DFT results

## chalcopyrite CdSnP$_{2}$, (110) slab, 4.2-Å-thick slab
DFT-PBEsol results
ionization potential: 5.55 eV